With DD-r2SCANH, we obtain for RbCl2F (P4/mmm) a theoretical band gap of 5.82 eV.
Calculations on LiYTe2 (P3m1) with PBEsol on HSE06 bands + SOC yield an electron mobility at 300 K (mean over directions) of 22.11 cm²/(V s), an electron mobility at 300 K (in the basal plane) of 29.43 cm²/(V s), an electron mobility at 300 K (along c) of 7.473 cm²/(V s), a hole mobility at 300 K (mean over directions) of 77.19 cm²/(V s), a hole mobility at 300 K (in the basal plane) of 100.7 cm²/(V s) and a hole mobility at 300 K (along c) of 30.11 cm²/(V s).